{"compound": "amorphous InGaZnO4 of low density (4.75 g/cm³)", "system": "Zn atom (bonded to 3 O and 1 H; to 4 O without the defect; 2.14 Å from the defect) at an O vacancy holding one H (charge +1; as H on metal; the missing O was bonded to 1 Ga and 3 Zn; nearest metals Ga at 1.7 Å, Zn at 2.0 Å, Zn at 2.3 Å, Zn at 2.6 Å and Ga at 3.8 Å)", "method": "r2SCAN", "remark": "not checked against measurements; a learned potential made the glass; without the cell's charged background, about 0.2 eV higher per unit of positive charge; with the core hole its sign may differ", "initial-state contribution to the Zn 1s binding energy shift from the average over Zn atoms in the defect-free film [eV]": 0.69, "initial-state Zn 1s core-level binding energy shift relative to the same atom in the defect-free structure [eV]": 1.04}